Calculated properties

Calculations on orthorhombic TaNbO₅ in #62 with r2SCAN yield a D_calc of 4.70 g/cm^3, an E_compound − E_competing phases of 89 meV per atom and an atomization energy per atom of 6.99 eV atom⁻¹.
With r2SCAN, we obtain for tetragonal Zn₂SnS₄ (110) in #82 a surface formation energy of 0.61 J/m^2.